DFT results

r2SCAN+rVV10 gives a gain peak (mostly the Ge-H stretch of GeH bonded to Ge and two Si) in the infrared difference spectrum (after less before, reacting groups only, field normal to the surface, 20 cm-1 line width) of the step Si2H6(g) → Si2H5* + H* (at two bonded surface atoms (bare Ge and bare Ge)) on Si(110) covered with hydrogen except at the reacting site (simulation cell of 1.3 nm²) (remark: the product may have lower forms) a harmonic wavenumber of 2054 cm-1.
HSE06 at r2SCAN's lattice gives a complex of the O interstitial and the O interstitial in β-Si$_{3}$N$_{4}$ (charge -1, C1 symmetry, local vibrational mode: the only one, mainly a stretch of N-N) a harmonic wavenumber of 1289 cm-1.
rev-vdW-DF2 gives the band of the umbrella of CH3 bonded to Al and Si (mixed with the umbrella of CH3 bonded to Si; one mode per cell) at the reacting site after the step SiMe3(NMe2) → SiMe3* + NMe2* on bare AlN(10-10) (simulation cell of 0.9 nm²) (remark: the product may have lower forms) a harmonic wavenumber of 1250 cm-1.
RPBE at r2SCAN's lattice gives a complex of the H interstitial and B incorporated on the Si sublattice in 4H-SiC (4H polytype, charge 0, C3v symmetry, local vibrational mode: the highest of 3, mainly a stretch of C-H) a harmonic wavenumber (96-site cell, one k-point) of 3025 cm-1.